[AM05] L10 MnGa (space group P4/mmm), at 6 GPa: magnetic moment per atom = 1.21 Bohr magnetons per atom
[PBE] TiVO4 (space group I-4m2): magnetic moment per atom = 0.17 Bohr magnetons per atom
[rSCAN] Co (space group Fm-3m): magnetic moment per atom = 1.83 Bohr magnetons per atom; vs experimental value: saturation moment per atom 1.7 μB (fcc, bulk phase value)
[vdW-DF-cx] MnNiP2S6 (space group C2): magnetic moment per atom = 0.30 Bohr magnetons per atom
[PBE+U] manganese orthogermanate (space group P212121): magnetic moment per atom = 0.00 Bohr magnetons per atom
[r2SCAN] CoTa2O6 (space group P42/mnm), spins ferromagnetic: magnetic moment per atom = 0.33 Bohr magnetons per atom
[PBEsol] LaYV2O6 (space group Pmn21): magnetic moment per atom = 0.40 Bohr magnetons per atom
[HSE06] IrNa4O4 (space group I4/m), uniaxially strained by -3.6% along [110]: magnetic moment per atom = 0.33 Bohr magnetons per atom
[PBE] VNbTi2O8 (space group Cmm2), uniaxially strained by +2.4% along [010]: magnetic moment per atom = 0.17 Bohr magnetons per atom
[PBE] PdMnAsCl (space group P3m1), at 4 gigapascals: magnetic moment per atom = 0.72 Bohr magnetons per atom
[BLYP] Ni6FeMn (space group P4/mmm), (110) in-plane biaxial strain of -2.25%: magnetic moment per atom = 1.18 Bohr magnetons per atom
[PBEsol] FeCo3PtNi3 (space group P-4m2), +1.6% uniaxial strain along [001]: magnetic moment per atom = 1.23 Bohr magnetons per atom
[PBE] TiCsSSe (space group Pmm2): magnetic moment per atom = 0.25 Bohr magnetons per atom
[PBE] VBiCs4Cl12 (space group P-3m1): magnetic moment per atom = 0.02 Bohr magnetons per atom
[PBE] MnZnO2 (space group P1): magnetic moment per atom = 0.00 Bohr magnetons per atom
[PBEsol] iron digermanide (space group Fmmm), at 10 gigapascals: magnetic moment per atom = 0.00 Bohr magnetons per atom
[r2SCAN] RhVCa3O6 (space group R-3c): magnetic moment per atom = 0.00 Bohr magnetons per atom
[PBE+U] CoFeGeO4 (space group Pnma): magnetic moment per atom = 0.00 Bohr magnetons per atom
[r2SCAN] V6O7F5 (space group Amm2), Amm2 configuration, 60% heteroatomic pairs: magnetic moment per atom = 0.61 Bohr magnetons per atom
[r2SCAN] Ni3Co4Mn (space group P-4m2): magnetic moment per atom = 1.57 Bohr magnetons per atom
[AM05] B2 MnAu (space group Pm-3m), +1.5% biaxial strain in the (111) plane: magnetic moment per atom = 0.00 Bohr magnetons per atom
[r2SCAN] VWHf2O8 (space group Cmmm), ε_biax = +2% in the (100) plane, all other strains zero: magnetic moment per atom = 0.25 Bohr magnetons per atom
[WC] Fe6AuSn4 (space group R-3m): magnetic moment per atom = 1.15 Bohr magnetons per atom
[RPBE] L12 Zn3Mn (space group Pm-3m), ↑↓↑↓ spin stacking of (111) planes: magnetic moment per atom = 0.00 Bohr magnetons per atom
[PBE] MnLi2Cl4 (space group Fmmm), (001) in-plane biaxial strain of -1.5%: magnetic moment per atom = 0.00 Bohr magnetons per atom
[r2SCAN] CuCs3F5 (space group P4/mbm), uniaxially strained by +3% along [110]: magnetic moment per atom = 0.11 Bohr magnetons per atom
[PBEsol] CoCuIr4O8 (space group F-43m): magnetic moment per atom = 0.24 Bohr magnetons per atom
[LDA] AlCo2W (space group Fm-3m), FM spin arrangement: magnetic moment per atom = 0.35 Bohr magnetons per atom
[PW91] AgCo (space group P-6m2), under uniaxial strain of -3% in the [11-20] direction, other dimensions fixed: magnetic moment per atom = 0.86 Bohr magnetons per atom
[AM05] WCoSr2S6 (space group Fm-3m), at 8 gigapascals: magnetic moment per atom = 0.08 Bohr magnetons per atom
[r2SCAN] LaMn3B4O12 (space group R32): magnetic moment per atom = 0.60 Bohr magnetons per atom
[HSE06] Ge2MoCrTe6, sheet, +0.5% uniaxial strain in its plane, at right angles to a shortest lattice vector: magnetic moment per atom = 0.60 Bohr magnetons per atom